Crystal; Space group; Theory; Mean atomic volume [Å^3/atom]
Ac3CoMn2O9; P-3m1; r2SCAN+U; 12.3
FeO6Y3; Cmc2_1; r2SCAN+U; 13.3
Ge8Na15PSn; Cmcm; r²SCAN; 24.9
Ag3Br2Cl6Cr; C2/m; r2SCAN+U; 23.9